{"formula": "LiFePO4", "sg": "Cmcm", "case": "Ga substituting for Fe, 1 in 4", "xc": "PBEsol", "remark": "doubtful", "computed widest DOS gap near the Fermi level EF [eV]": 0.427}
{"formula": "intermetallic TaV2W3", "sg": "P4/mmm, no. 123", "case": "Re-for-W substitution (next to 8 V and 6 W), 1 in every 12 substituted", "xc": "r2SCAN+D3(BJ)-ATM", "substitution energy E_sub [eV]": -0.84}
{"formula": "intermetallic AgCuIn4", "sg": "Cccm, no. 66", "xc": "r2SCAN+SOC", "remark": "doubtful", "density of states N(E) averaged over approximately EF ± 0.4 eV [states/eV per atom]": 0.338}
{"formula": "niobium chromium nitride NbCrN", "sg": "P4/nmm, no. 129", "case": "Sn-for-Cr substitution, 1 in every 8 substituted", "xc": "r²SCAN", "density of states N(E) averaged over approximately EF ± 0.4 eV [states/eV per atom]": 0.417}
{"formula": "intermetallic Ca3PdCu", "sg": "P21/m, no. 11", "xc": "PET-MAD-S 1.6 (machine-learned potential)", "bulk modulus [GPa]": 35}
{"formula": "orthorhombic magnesium germanium nitride", "sg": "Pna21, no. 33", "case": "Sc-for-Ge substitution, 1 in every 8 substituted", "xc": "r²SCAN", "unit cell dimension a [angstrom]": 5.583, "lattice parameter b [angstrom]": 6.647, "unit-cell parameter c [angstrom]": 5.178, "average of the 4 shortest interatomic distances from the doping site [angstrom]": 2.059, "per-atom volume change ΔV/V0 [%]": 2.345}
{"formula": "La4Ag3Cu", "sg": "P4/mmm", "case": "(110) surface, 13.1 Å film", "xc": "HSE06", "remark": "doubtful: it includes the strain energy of another functional's geometry", "γ_surf [J/m^2]": 0.78}
{"formula": "intermetallic NbCuAl(100)", "sg": "I4mm, no. 107", "case": "8.6 Å thick film", "xc": "PBEsol", "work function Φ [eV]": 3.99}
{"formula": "intermetallic Pt7Ni5", "sg": "P2/m, no. 10", "case": "neutral vacancy on the Pt sublattice (next to 2 Ni and 10 Pt), 24-atom supercell, Pt-rich conditions", "xc": "HSE06", "remark": "doubtful: it includes the strain energy of another functional's geometry", "E_f [eV]": 1.21}
{"formula": "vanadium gallium carbide V2GaC", "sg": "R-3m, no. 166", "xc": "PBEsol", "density of states N(E) averaged over approximately EF ± 0.2 eV [states/eV per atom]": 0.599, "average Fermi velocity [10⁵ m/s]": 3.232}
{"formula": "Ge7SiC4", "sg": "P3m1, no. 156", "case": "neutral Ge on the C site (site 1 of 4), relative to the pure elements, supercell of 36 atoms", "xc": "r2SCAN+SOC", "remark": "doubtful: it includes the strain energy of another functional's geometry", "E_f [eV]": -0.64}
{"formula": "platinum silver bismuth oxide PtAgBi2O6", "sg": "R3, no. 146", "case": "neutral H in an interstitial position, relative to the pure elements, supercell of 30 atoms", "xc": "BLYP", "remark": "doubtful: it includes the strain energy of another functional's geometry", "E_f [eV]": -0.94}
{"formula": "lanthanum cobalt nickel phosphide LaCoNiP2", "sg": "I-4m2, no. 119", "case": "(100) slab, 7.6 Å thick film", "xc": "HSE12", "magnetic moment [μB/atom]": 0.33}
{"formula": "intermetallic Rh3Ga4", "sg": "R-3m, no. 166", "case": "neutral vacancy on the Rh sublattice (11-fold site), 28-atom supercell, Rh-rich conditions", "xc": "mBEEF", "remark": "doubtful: it includes the strain energy of another functional's geometry", "E_f [eV]": 1.63}
{"formula": "Sc6GeS5", "sg": "C2/m, no. 12", "xc": "SevenNet-0 (machine-learned potential)", "enthalpy of formation [eV/atom]": -1.73}
{"formula": "potassium gold carbide KAuC2", "sg": "P4/mmm, no. 123", "case": "(110) slab, 14.9 Å thick film", "xc": "HSE12", "E_vac − E_CBM [eV]": 2.67}